Computed values

Within r2SCAN, YNi5B2 in Immm is found to have an elastic constant (C44) of 62.6 GPa, an elastic constant (C55) of 158 GPa and an elastic constant (C66) of 113 GPa.
NaInPaCl6 in P-31c was studied in r²SCAN+rVV10, where its nearest neighbours (Pa–Cl) equals 2.66 Å, its nearest neighbours (Na–Cl) equals 2.78 Å and its nearest neighbours (In–Cl) equals 3.12 Å.
Within r2SCAN, MnCo10B3 in Fm-3m is found to have a bulk modulus of 206 GPa.
Within r2SCAN, FeSc7Cl12 in R-3 is found to have a calculated least direct gap of 0.19 eV.
C12H20CoN10O6 in P-1 was studied in r²SCAN+rVV10, where its formation energy equals -0.32 eV per atom.
Within r²SCAN+U+rVV10, KCaNiCl6 in C2 is found to have a volume of 27.5 Å³ per atom.
YAgS2 in Pnma was studied in r2SCAN, where its formation energy equals -1.52 eV per atom.
SrCu2BSe4 in I-42m was studied in r2SCAN, where its volume equals 20.4 Å³ per atom.
Within r2SCAN, Sc2Rh4GaGe in P4/mmm (remark: elastically unstable) is found to have a density of 9.02 g/cm³.
Within HSE06, C7H6N4Zn in C2/c is found to have a calculated band gap of 5.19 eV.
Lu8CoIn3 in P63mc was studied in r2SCAN, where its magnetic moment equals 0.00 μB per atom.
Within r2SCAN, BaZrV2O8 in P-3m1 is found to have a mean Bader basin volume (Ba) of 25.0 Å³, a mean Bader basin volume (Zr) of 10.2 Å³, a mean Bader basin volume (V) of 7.7 Å³ and a mean Bader basin volume (O) of 17.8 Å³.
Fr2PoO3 in P-3 was studied in r²SCAN+rVV10, where its electron mass (in the ab plane) equals 0.92 m_e and its electron mass (along c) equals 1.6 m_e.
Within r2SCAN, Cu6ZnIn in P-6m2 is found to have an interband ε2 (0.5 eV) of 32, an interband ε2 (0.75 eV) of 18, an interband ε2 (1 eV) of 31, an interband ε2 (1.25 eV) of 26, an interband ε2 (1.5 eV) of 11 and an interband ε2 (2 eV) of 4.3.
Within r²SCAN+rVV10, BaBiS3 in P212121 is found to have a band centre from the valence band top (filled shells, S 3p) of -2.41 eV.
RbK2Hg2Br7 in I4/mmm was studied in r²SCAN+rVV10, where its mean Bader basin volume (Rb) equals 31.1 Å³, its mean Bader basin volume (K) equals 24.2 Å³, its mean Bader basin volume (Hg) equals 20.2 Å³ and its mean Bader basin volume (Br) equals 40.0 Å³.